formula	system	method	remark	result
the reaction CH3C(CH2)(CH3)NH2* → CH3C(CH)(CH3)NH2* + H* on Ir(111)	-	harmonic transition-state theory on optB88-vdW//rev-vdW-DF2	the same calculation in rev-vdW-DF2 missed its lab check on barriers	log10 of the forward rate constant in s⁻¹ (200 °C) 8.9; log10 of the forward rate constant in s⁻¹ (300 °C) 9.6; log10 of the forward rate constant in s⁻¹ (400 °C) 10.1; log10 of the backward rate constant in s⁻¹ (300 °C, per site at unit coverages) 7.0
reaction RhCp(CO)2* → RhCp(CO)* + CO* on Rh(211)	-	harmonic transition-state theory on r2SCAN+rVV10//rev-vdW-DF2	the same calculation in rev-vdW-DF2 missed its lab check on barriers; a bond is so stretched that an adsorbate may be little more than its pieces; a lower path, on which other bonds change too, may exist; the barrier may be far too high, as the path may not begin at the reactant's lowest pose; it probably has a faster way to split; the slab's lower magnetic state isn't used	log10 of the forward rate constant in s⁻¹ (200 °C) 5.1; log10 of the forward rate constant in s⁻¹ (300 °C) 6.4; log10 of the forward rate constant in s⁻¹ (400 °C) 7.4
MoBr_ads → Mo_ads + Br_ads on Mo₃Si(110), Si-terminated	-	harmonic transition-state theory on optB88-vdW//rev-vdW-DF2	the same calculation in rev-vdW-DF2 missed its lab check on barriers	log10 of the forward rate constant in s⁻¹ (200 °C) 3.3; log10 of the forward rate constant in s⁻¹ (300 °C) 4.9; log10 of the forward rate constant in s⁻¹ (400 °C) 6.0; log10 of the backward rate constant in s⁻¹ (300 °C, per site at unit coverages) 12.5
Al(N(CH₃)₂)3 + ScBr₃ → Al(N(CH₃)₂)3Br + ScBr₂ (all species adsorbed, Al₃Sc(111), Al/Sc termination)	-	harmonic transition-state theory on rev-vdW-DF2	this method missed its lab check on barriers	log10 of the forward rate constant in s⁻¹ (200 °C, per site at unit coverages) -1.0; log10 of the forward rate constant in s⁻¹ (300 °C, per site at unit coverages) 1.3; log10 of the forward rate constant in s⁻¹ (400 °C, per site at unit coverages) 3.0; log10 of the backward rate constant in s⁻¹ (300 °C, per site at unit coverages) 11.3
bond scission of adsorbed CH₃C(CH₃)(O)N that gives CH₃C(CH₃)N* and O* on copper (111)	-	harmonic transition-state theory on RPBE//rev-vdW-DF2	-	log10 of the forward rate constant in s⁻¹ (200 °C) 11.0; log10 of the forward rate constant in s⁻¹ (300 °C) 11.4; log10 of the forward rate constant in s⁻¹ (400 °C) 11.7; log10 of the backward rate constant in s⁻¹ (300 °C, per site at unit coverages) 2.9
reaction AlH(N(CH3)3)* → AlH* + N(CH3)3* on Al-terminated θ-CuAl2(001)	-	harmonic transition-state theory on rev-vdW-DF2	this method missed its lab check on barriers	log10 of the forward rate constant in s⁻¹ (200 °C) 8.1; log10 of the forward rate constant in s⁻¹ (300 °C) 9.0; log10 of the forward rate constant in s⁻¹ (400 °C) 9.7; log10 of the backward rate constant in s⁻¹ (300 °C, per site at unit coverages) 8.7
surface step C₂H₄* + O* → CH₂CH* + OH* on the (110) face of molybdenum	-	harmonic transition-state theory on r2SCAN+rVV10//rev-vdW-DF2	the same calculation in rev-vdW-DF2 missed its lab check on barriers	log10 of the forward rate constant in s⁻¹ (200 °C, per site at unit coverages) -1.8; log10 of the forward rate constant in s⁻¹ (300 °C, per site at unit coverages) 0.8; log10 of the forward rate constant in s⁻¹ (400 °C, per site at unit coverages) 2.7; log10 of the backward rate constant in s⁻¹ (300 °C, per site at unit coverages) 6.1
decomposition of adsorbed Ni(CO)₄ to adsorbed Ni(CO)₃ and CO over Ni/Si-terminated NiSi(111) with 2.6 preadsorbed silicon atoms per square nanometer	1.16 nm² cell	harmonic transition-state theory on rev-vdW-DF2	this method missed its lab check on clean surfaces' barriers; only an estimate, as no saddle converged; may be too fast, as any rise to the separated fragments isn't counted	log10 of the forward rate constant in s⁻¹ (200 °C) 4.5; log10 of the forward rate constant in s⁻¹ (300 °C) 5.8; log10 of the forward rate constant in s⁻¹ (400 °C) 6.7; log10 of the reaction probability per collision from the gas (300 °C) -7.2
decomposition of surface-bound Si₃H₈ to surface-bound SiH₃SiH₂ and SiH₃ on silicon-terminated NiSi₂(111)	-	harmonic transition-state theory on optB88-vdW//rev-vdW-DF2	the same calculation in rev-vdW-DF2 missed its lab check on barriers	log10 of the forward rate constant in s⁻¹ (200 °C) 2.4; log10 of the forward rate constant in s⁻¹ (300 °C) 4.1; log10 of the forward rate constant in s⁻¹ (400 °C) 5.3; log10 of the backward rate constant in s⁻¹ (300 °C, per site at unit coverages) -4.5; log10 of the reaction probability per collision from the gas (300 °C) -7.2
reaction Ru(C2H5)Cp(CO)2* + O* → Ru(C2H4)Cp(CO)2* + OH* on Ru(0001) precovered with 5.0 O per nm²	1.59 nm² cell	harmonic transition-state theory on r2SCAN+rVV10//rev-vdW-DF2	the same calculation in rev-vdW-DF2 missed its lab check on clean surfaces' barriers; may be too fast, as any rise to the separated fragments isn't counted	log10 of the forward rate constant in s⁻¹ (200 °C, per site at unit coverages) -3.1; log10 of the forward rate constant in s⁻¹ (300 °C, per site at unit coverages) -0.4; log10 of the forward rate constant in s⁻¹ (400 °C, per site at unit coverages) 1.4
reaction CH* → C* + H* on Si/Ti-terminated C54-TiSi2(131) (axes a < b < c)	-	harmonic transition-state theory on r2SCAN+rVV10//rev-vdW-DF2	the same calculation in rev-vdW-DF2 missed its lab check on barriers	log10 of the forward rate constant in s⁻¹ (200 °C) -4.0; log10 of the forward rate constant in s⁻¹ (300 °C) -1.0; log10 of the forward rate constant in s⁻¹ (400 °C) 1.1
the reaction SiHF2* → SiHF* + F* on Si-terminated tetragonal MoSi2(112)	-	harmonic transition-state theory on RPBE//rev-vdW-DF2	the saddle is mainly another motion than the bond's breaking	log10 of the forward rate constant in s⁻¹ (200 °C) 4.9; log10 of the forward rate constant in s⁻¹ (300 °C) 6.2; log10 of the forward rate constant in s⁻¹ (400 °C) 7.0; log10 of the backward rate constant in s⁻¹ (300 °C, per site at unit coverages) 6.2
reaction Al(C2H5)2(Cp)* → Al(C2H5)2* + (Cp)* on Al-terminated Al3Ti(110)	-	harmonic transition-state theory on rev-vdW-DF2	this method missed its lab check on barriers; the barrier may be far too high, as the path may not begin at the reactant's lowest pose; DFT didn't follow the whole path	log10 of the forward rate constant in s⁻¹ (200 °C) 7.8; log10 of the forward rate constant in s⁻¹ (300 °C) 8.8; log10 of the forward rate constant in s⁻¹ (400 °C) 9.5; log10 of the backward rate constant in s⁻¹ (300 °C, per site at unit coverages) 3.6; log10 of the reaction probability per collision from the gas (300 °C) -0.6
reaction Ti(N(CH3)2)2Cl2* → Ti(N(CH3)2)Cl2* + N(CH3)2* on N/Ti-terminated TiN(100)	-	harmonic transition-state theory on RPBE//rev-vdW-DF2	-	log10 of the forward rate constant in s⁻¹ (200 °C) -2.0; log10 of the forward rate constant in s⁻¹ (300 °C) 0.8; log10 of the forward rate constant in s⁻¹ (400 °C) 2.7; log10 of the backward rate constant in s⁻¹ (300 °C, per site at unit coverages) 2.8; log10 of the reaction probability per collision from the gas (300 °C) -16.7
surface reaction CH(a) → C(a) + H(a) on the W(110) facet	-	harmonic transition-state theory on rev-vdW-DF2	this method missed its lab check on barriers	log10 of the forward rate constant in s⁻¹ (200 °C) 0.6; log10 of the forward rate constant in s⁻¹ (300 °C) 2.8; log10 of the forward rate constant in s⁻¹ (400 °C) 4.4; log10 of the backward rate constant in s⁻¹ (300 °C, per site at unit coverages) 3.3
reaction ScCl* → Sc* + Cl* on Sc/Si-terminated ScSi(010) (axes c < a < b)	-	harmonic transition-state theory on rev-vdW-DF2	this method missed its lab check on barriers; the program warned about an electronic state	log10 of the forward rate constant in s⁻¹ (200 °C) 4.8; log10 of the forward rate constant in s⁻¹ (300 °C) 6.1; log10 of the forward rate constant in s⁻¹ (400 °C) 7.1; log10 of the backward rate constant in s⁻¹ (300 °C, per site at unit coverages) 11.2
surface step CHCHCHCHCCHC* + O* → CCHCHCHCCHC* + OH* on the (111) face of nickel	-	harmonic transition-state theory on rev-vdW-DF2	this method missed its lab check on barriers	log10 of the forward rate constant in s⁻¹ (200 °C, per site at unit coverages) 1.6; log10 of the forward rate constant in s⁻¹ (300 °C, per site at unit coverages) 3.7; log10 of the forward rate constant in s⁻¹ (400 °C, per site at unit coverages) 5.1; log10 of the backward rate constant in s⁻¹ (300 °C, per site at unit coverages) 4.6
acetylacetonate ligand transfer to the Al/Ni-terminated NiAl(110) surface (Al(C₂H₅)₂(acac)* → Al(C₂H₅)₂* + acac*)	acac: acetylacetonate	harmonic transition-state theory on r2SCAN+rVV10//rev-vdW-DF2	the same calculation in rev-vdW-DF2 missed its lab check on barriers; DFT didn't follow the whole path	log10 of the forward rate constant in s⁻¹ (200 °C) 1.1; log10 of the forward rate constant in s⁻¹ (300 °C) 3.4; log10 of the forward rate constant in s⁻¹ (400 °C) 5.0; log10 of the backward rate constant in s⁻¹ (300 °C, per site at unit coverages) 4.8; log10 of the reaction probability per collision from the gas (300 °C) -5.8
MoO(NH)(OH)Cl₂* → MoO(OH)Cl₂* + NH* on the Mo/N-terminated β-Mo₂N(001) surface	-	harmonic transition-state theory on optB88-vdW//rev-vdW-DF2	the same calculation in rev-vdW-DF2 missed its lab check on barriers; a lower path, on which other bonds change too, may exist; a much lower path may exist	log10 of the forward rate constant in s⁻¹ (200 °C) -1.0; log10 of the forward rate constant in s⁻¹ (300 °C) 1.6; log10 of the forward rate constant in s⁻¹ (400 °C) 3.5; log10 of the backward rate constant in s⁻¹ (300 °C, per site at unit coverages) -4.8
*CH₃C(CH₃)N → *CH₃C(CH₂)N + *H on CoSi₂(111) (Si-terminated)	-	harmonic transition-state theory on r2SCAN+rVV10//rev-vdW-DF2	the same calculation in rev-vdW-DF2 missed its lab check on barriers	log10 of the forward rate constant in s⁻¹ (200 °C) -1.6; log10 of the forward rate constant in s⁻¹ (300 °C) 0.8; log10 of the forward rate constant in s⁻¹ (400 °C) 2.5; log10 of the backward rate constant in s⁻¹ (300 °C, per site at unit coverages) -0.2
dissociation of adsorbed SiCl₃CH₃ into adsorbed SiCl₂CH₃ and an adsorbed Cl atom on Ni-terminated δ-Ni₂Si(100) (axes b < a < c)	-	harmonic transition-state theory on optB88-vdW//rev-vdW-DF2	the same calculation in rev-vdW-DF2 missed its lab check on barriers	log10 of the forward rate constant in s⁻¹ (200 °C) 6.1; log10 of the forward rate constant in s⁻¹ (300 °C) 7.2; log10 of the forward rate constant in s⁻¹ (400 °C) 7.9; log10 of the backward rate constant in s⁻¹ (300 °C, per site at unit coverages) 0.2; log10 of the reaction probability per collision from the gas (300 °C) -0.5
Ta(NH₂)(HF)* dissociation into Ta(NH₂)* + HF* on the nitrogen-terminated (101̄1) surface of ε-TaN	-	harmonic transition-state theory on r2SCAN+rVV10//rev-vdW-DF2	the same calculation in rev-vdW-DF2 missed its lab check on barriers; freeing the products takes more than this barrier; a reactant or product has no intact minimum	log10 of the forward rate constant in s⁻¹ (200 °C) 9.7; log10 of the forward rate constant in s⁻¹ (300 °C) 10.3; log10 of the forward rate constant in s⁻¹ (400 °C) 10.7
reaction Co(acac)* → Co* + acac* on Al/Co-terminated CoAl(110)	acac: acetylacetonate	harmonic transition-state theory on optB88-vdW//rev-vdW-DF2	the same calculation in rev-vdW-DF2 missed its lab check on barriers; the program warned about an electronic state; DFT didn't follow the whole path	log10 of the forward rate constant in s⁻¹ (200 °C) 4.8; log10 of the forward rate constant in s⁻¹ (300 °C) 6.4; log10 of the forward rate constant in s⁻¹ (400 °C) 7.5; log10 of the backward rate constant in s⁻¹ (300 °C, per site at unit coverages) 7.5
the reaction CHNH2* → CNH2* + H* on Al-terminated RuAl(100)	-	harmonic transition-state theory on rev-vdW-DF2	this method missed its lab check on barriers	log10 of the forward rate constant in s⁻¹ (200 °C) 3.1; log10 of the forward rate constant in s⁻¹ (300 °C) 4.9; log10 of the forward rate constant in s⁻¹ (400 °C) 6.1; log10 of the backward rate constant in s⁻¹ (300 °C, per site at unit coverages) 8.8